Al5PAs4 (Imm2) | PBEsol | lowest q = 0 optical phonon frequency ν_opt (minus sign if imaginary) 74.24 1/cm | average κL at 300 K 39.67 W m-1 K-1 | mean phonon thermal conductivity κph at 300 K, excluding phonon-isotope scattering 39.67 W m-1 K-1 | mean high-frequency relative permittivity 9.263 | long-wavelength refractive index n∞ averaged over polarisation directions 3.043
InSb2O4Br (P4/mmm) | HSE06 | bulk modulus B0 83 GPa
Cd₅ZnSeS₃Te₂ (Cm, no. 8) | PBEsol | atomic volume 27 Å^3/atom
BaSr2O3 (Immm) | AM05 | lowest q = 0 optical phonon frequency ν_opt (minus sign if imaginary) 80.71 1/cm
CdI2-type vanadium(II) iodide, uniaxially strained by +3% along [11̄00] | GAM | net spin moment 1.0 μB/atom
ScAl₂Si₂ (P3̄m1, no. 164) | r2SCAN | a 4.118 angstrom | c-axis lattice parameter 6.281 angstrom | volumetric mass density 2.791 g/cc | average nearest-neighbor distance 2.542 angstrom
Ti3Te (Pm-3n) | PBEsol | ν (Hill average) 0.407
Sr₂Fe₂OS₂H₂ (I4/mmm, no. 139), keeping the Sr₂Fe₂OS₂F₂ lattice | r2SCAN (remark: without LO-TO splitting) | highest phonon wavenumber at q = 0 (without LO–TO splitting) 942 1/cm
Ca₃Hf₂ZrN₆ (C2/m, no. 12) | PET-MAD-S 1.6 (machine-learned potential) | formation energy from the elements -1.8 eV atom⁻¹
ZnZr₂Ti (P4/mmm, no. 123) | PBEsol (remark: doubtful: it relaxed to a cell whose proportions differ from the given one's by over 8%) | formation energy from the elements -0.1 eV atom⁻¹
CuBiOTe (P4/nmm, no. 129), +1.5% strain along the [100] axis, no transverse cell relaxation | r2SCAN | lowest q = 0 optical phonon frequency ν_opt (minus sign if imaginary) 12.80 1/cm
Ru₂NiAl₃ (P4/mmm, no. 123) | PET-OMat-S (machine-learned potential) | lowest q = 0 optical phonon frequency ν_opt (minus sign if imaginary) 121.4 1/cm